DFT results

[one-shot HSE06 on r2SCAN+rVV10 orbitals and geometries] t-ZrO2 (101) slab in vacuum (P42/nmc, 6 cation layers), indexed on a 3.6 × 3.6 × 5.2 Å cell, with 2 H2O taken up on each face, doped with 2 N for O and 1 O vacancy per 45 Å² cell, dopants in the second cation layer (remark: not checked against measurements; includes a lasting rearrangement of the host): solution energy (taking up NH3 and giving off H2O) = 2.360 eV per N